Calculated properties

(101̄2) GeAs₄Se₇ surface [P3̄m1], top layer Se, then AsSe by r2SCAN+rVV10 -> surface energy σ 0.34 J/m²
Ag2ZnSiO4 [Pc], (011) surface, ending in half a plane of Ag over ZnO, from the bulk band edges by r2SCAN -> electron affinity 5.32 eV